Calculated properties

Cd<sub>2</sub>OS (110) surface in I-42d, no. 122; r²SCAN+rVV10; electron affinity χ from a semilocal functional 5.44 eV; ionisation potential from a semi-local functional 6.05 eV
melilite-type Ca<sub>2</sub>ZnSi<sub>2</sub>O<sub>7</sub> (111) surface; r2SCAN meta-GGA; γ<sub>surf</sub> 1.15 J m-2